First-principles data

Formula	Space group	System	Functional	Remark	Result
hydroxylated α-Al$_2$O$_3$(0001) (15.3 bridging OH/nm²)	-	band of the bend of OH bonded to two Al (the 2nd highest in wavenumber of 3 such; one mode per cell) at the reacting site before the step O-H* + HfCl4 → O-HfCl3* + HCl, 1.4 nm² per periodic cell	DFT (PBEsol)	not checked against measurements; less sure, as it couples to atoms that were held	IR intensity per cell with the field normal to the surface 0.0 km/mol
adsorbed CN on alpha-cristobalite SiO$_2$(101), 4.9 single SiOH/nm²	-	molecularly adsorbed at 0.61 per nm²	r2SCAN+rVV10	this method missed its lab check; at best metastable, as a reacted form is lower in r2SCAN+rVV10	adsorption energy E$_{ads}$ (negative = exothermic) -0.61 eV
Bi_4 cluster adsorbed on Ta(110)	-	lowest total energy among the structures sampled, no cluster-surface reaction	r2SCAN+rVV10	this method missed its lab check	energy released per atom when isolated adatoms aggregate into the cluster (positive if exothermic) 0.06 eV; energy required to detach a single atom from the cluster onto the bare surface as an isolated adatom 0.07 eV; average binding energy per atom of the supported cluster, free-atom reference (positive = bound) 4.30 eV; binding energy relative to separate adsorbed clusters of 2 and 2 atoms (positive if bound) 0.11 eV
Rh-Al compound RhAl	Pm$\bar{3}$m	self-supporting film (orientation (110), thickness 1.05 nm), number of atomic layers N = 5	PBEsol on rescaled r2SCAN geometries	this method missed its lab check on elements' work functions	work function Φ 4.96 eV
the gas-phase dissociative electron attachment e⁻ + In(CH2Ph)Cl2 → In(CH2Ph)Cl⁻ + Cl	-	-	r2SCAN-D4//ωB97X-D3(BJ)	not checked against measurements	0 K thermochemical limit for the reaction 1.36 eV
reaction Co(acac)2* → Co(CH3C(O)CHC(CH2)O)(acac)* + H* on Co/Si-terminated CoSi(100)	-	acac: acetylacetonate	RPBE//rev-vdW-DF2	-	intrinsic activation energy of the surface step, from the adsorbed reactant 0.86 eV; transition-state energy relative to the gas-phase reactant 0.64 eV
amorphous InGaZnO4 of low density (5.53 g/cm³)	-	In atom (bonded to 4 O; 3.28 Å from the defect) at an O vacancy holding one H (charge +1; as H on metal; the missing O was bonded to 1 In, 1 Ga and 2 Zn; nearest metals Ga at 1.9 Å, Zn at 2.0 Å, In at 2.3 Å, Zn at 2.6 Å and Ga at 3.5 Å)	HSE06 on r2SCAN geometries	such values missed their lab check, which had only other elements; a learned potential made the glass; the sign means little, as η is near 1	¹¹⁵In quadrupolar coupling constant C_Q 197 MHz
gas-phase EI fragmentation VBr$_3$ + e⁻ → [VBr$_2$]⁺ + Br + 2e⁻	-	-	B2GP-PLYP-D3(BJ)//ωB97X-D3(BJ)	not checked against measurements; an electronic state is unsure	0 K thermochemical limit for the reaction 11.61 eV
(111) face of TiN with a full O adlayer, one-third H-capped, occupying the positions of the missing next N layer	-	S atom (in F4S, which has no bond to the surface; bonded to 4 F) of reacted SF6 (split into F4S (with no bond to the surface) and 2 × F (on Ti)), at a coverage of 1.08/nm²	PBEsol ΔSCF on r2SCAN+rVV10 geometries	its lab check passed, but had no case like this; an idealized termination; other products may be lower; a charge-transfer final state, so the main line may lie higher	S 2p3/2 core-electron binding energy (CEBE) from E$_F$ on a scale anchored to one measured line 168.14 eV
β-Si$_3$N$_4$	-	$\mathrm{B_{Si}}$-$\mathrm{H_{i}}$ complex, charge 0, atom: B with 3 N at 1.47 to 1.52 Å, part of the defect	r2SCAN ΔSCF	such values missed their lab check, which had only other elements	B 1s binding energy minus that of boron substituting for silicon in charge state -1 0.65 eV; initial-state contribution to the B 1s core-level shift relative to substitutional B on the Si site in charge state -1 0.64 eV; final-state contribution to the B 1s core-level shift relative to B on the Si site in charge state -1 0.01 eV
Si	-	$\mathrm{C_{i}}$, charge +1, spin 1/2, about C2v symmetry, nucleus: Si with 4 Si at 2.34 to 2.36 Å, 6.77 Å from the atom with the most spin, mean of 4 alike	HSE06 hybrid DFT	the isotropic part lacks core polarization	²⁹Si isotropic hyperfine coupling constant -3.69 MHz; axial component b of the ²⁹Si hyperfine tensor (A∥ = a + 2b) -0.28 MHz
gaseous Mo((CH3)3CN)2(N(CH3)2)2	-	p = 10 Pa, p(N$_2$) = 100 Pa	unimolecular rate theory on ωB97M-V//PBE0-D3(BJ)	this method missed its lab check on main-group rates	log10 of the total unimolecular decomposition rate constant in s⁻¹ at 100 °C, one-step channels -11.5; log10 of the total unimolecular decomposition rate constant in s⁻¹ at 200 °C, one-step channels -6.4; log10 of the total unimolecular decomposition rate constant in s⁻¹ at 300 °C, one-step channels -2.9; log10 of the total unimolecular decomposition rate constant in s⁻¹ at 400 °C, one-step channels 0.1; temperature at which the overall one-step unimolecular dissociation rate reaches 0.01 s⁻¹ 330 °C
amorphous HfO2 on amorphous In3GaZn2O8	-	O vacancy (charge +2; 1.6 Å into the amorphous In3GaZn2O8 from the interface; nearest its centre are Zn at 2.2 Å, O at 2.2 Å and O at 2.3 Å) in a stack	PBEsol on HSE06 geometries	atoms' shifts narrowly missed their lab check; one small model of the interface; includes a wider rearrangement of the stack	Zn 2p ΔBE due to the defect (initial state, single atom, r = 2.2 Å from the defect centre) 0.79 eV; O 1s ΔBE due to the defect (initial state, single atom, r = 2.2 Å from the defect centre) 0.88 eV; O 1s ΔBE due to the defect (initial state, single atom, r = 2.3 Å from the defect centre) 0.92 eV; defect-induced In 3d XPS binding energy shift in the initial-state approximation for the one atom of the lower-valued of 2 types located 2.4 Å from the center of the defect 0.27 eV; initial-state In 3d core-electron binding energy shift (ΔCEBE) induced by the defect on one atom lying 2.4 Å from its centre, the higher in value of 2 classes at that radius 0.64 eV; defect-induced O 1s XPS binding energy shift in the initial-state approximation for the one atom of the lower-valued of 2 types located 2.5 Å from the center of the defect 0.53 eV
gas-phase reaction GeMe3(O2CH) → GeHMe3 + CO2	-	-	ωB97M-V//PBE0-D3(BJ)	not checked against measurements	enthalpy of reaction at 298 K 44.6 kJ mol⁻¹; ΔG (298 K, 1 bar) 4 kJ mol⁻¹; ΔG (500 K, 1 bar) -24 kJ mol⁻¹; ΔG (700 K, 1 bar) -53 kJ mol⁻¹
amorphous In-Ga-Zn oxide (In:Ga:Zn = 3:1:2)	-	Ga atom (bonded to 4 O; 3.35 Å from the defect) at an O vacancy holding one H (charge -1; as H on metal; the missing O was bonded to 1 In, 1 Ga and 2 Zn; nearest metals Zn at 1.9 Å, Ga at 1.9 Å, Zn at 2.4 Å, In at 3.2 Å and Ga at 3.4 Å)	LAK on r2SCAN geometries	such values missed their lab check; a learned potential made the glass; it may ionize in a larger cell; metals trap two of the electrons, and in HSE06 such forms are almost never as stable as charge +1	NQCC C_Q for Ga-71 -14.6 MHz
C at the Σ3 (111)[1-10] symmetric tilt grain boundary in fcc Ir	-	one solute atom per 0.77 nm²	DFT (PBEsol)	only its sign in r2SCAN was checked against measurements	Rice-Wang embrittlement energy per solute atom, signed negative for embrittlers and positive for cohesion enhancers, solute not redistributed after cleavage -0.67 eV
amorphous In-Zn mixed oxide with a molar In-to-Zn ratio of 1:3	-	O atom (bonded to 2 In and 2 Zn; 2.94 Å from the defect) at an O vacancy (charge +2; the missing O was bonded to 3 In and 1 Zn; nearest metals Zn at 1.7 Å, In at 2.6 Å, In at 2.7 Å, In at 2.8 Å and Zn at 3.2 Å)	HSE06 on r2SCAN geometries	such values missed their lab check; a learned potential made the glass; includes a lasting rearrangement of the glass	¹⁷O quadrupole coupling C_Q (eQV_zz/h) -2.53 MHz
gas-phase reaction Ti(NEtMe)4 + NH3 → Ti(NH2)(NEtMe)3 + HNEtMe	-	-	transition-state theory on ωB97M(2)//PBE0-D3(BJ)	not checked against measurements; the barrier from the reactants' complex may be much higher	decadic logarithm of the rate per molecule (s⁻¹) at T = 200 °C with 100 Pa of the co-reactant -4.8; decadic logarithm of the rate per molecule (s⁻¹) at T = 300 °C with 100 Pa of the co-reactant -3.7; decadic logarithm of the rate per molecule (s⁻¹) at T = 400 °C with 100 Pa of the co-reactant -2.9
gas-phase dissociative ionization e⁻ + BH2(SiMe3) → BH(SiMe3) + H⁺ + 2 e⁻	-	-	CCSD(T)//ωB97X-D3(BJ)	not checked against measurements	0 K thermochemical limit for the reaction 17.86 eV
polar orthorhombic (Pca21) Hf0.5Zr0.5O2 with Ce on 6.25% of the cation sites	-	(111) film at +2% biaxial strain, one quasi-random Hf15Zr15Ce2O64 cell, uniform polarization reversal with oxygen crossing the cation planes, through Pbcm	DFT (PBEsol)	the same calculation in r2SCAN+rVV10 missed its lab check; real films switch at far lower fields	forward-switching intrinsic E$_c$, from the steepest gradient of the energy–polarization path 16.1 MV/cm; intrinsic switching field from the maximum slope of the energy path, backward 16.3 MV/cm
Br⁻ + LaCl$_2$⁺ ion-pair channel of gas-phase LaCl$_2$Br under electron impact	-	-	PBE0-D3(BJ)//ωB97X-D3(BJ)	not checked against measurements	0 K thermochemical limit for the reaction 7.30 eV
Ru(0001), with a quarter layer of O in hcp hollows (2×2)	-	Cl atom (bonded to Al, and to Ru of the surface) of intact adsorbed AlMe2Cl, coverage 0.99 per nm²	RPBE ΔSCF on r2SCAN+rVV10 geometries	not checked against measurements	core-level Cl 2p3/2 binding-energy shift (relative to Cl bonded to Al in gaseous AlMe2Cl, after adding the adsorbate-free surface's work function) -1.80 eV
TiAlN2	I41/amd	Mn on Ti's site, an ordered alloy	PBEsol on r2SCAN geometries	not checked against measurements	defect formation energy of dissolved Mn, chemical potentials fixed by bulk Mn and bulk Ti 3.18 eV
the gas-phase ion-pair formation e⁻ + SiH3(iBu) → SiH2(iBu)⁺ + H⁻ + e⁻	-	-	B2GP-PLYP-D3(BJ)//ωB97X-D3(BJ)	not checked against measurements	0 K thermochemical limit for the reaction 10.06 eV